First-principles data

| Crystal | Space group | Case | Method | Result |
|---|---|---|---|---|
| GaInSe3 | #12 | sheet, 1L | EV93 | CBM depth below vacuum 4.29 eV |
| Pt2S3Se | #12 | sheet, 2-layer-thick film | OFR2 | ionization potential (IP) 5.72 eV |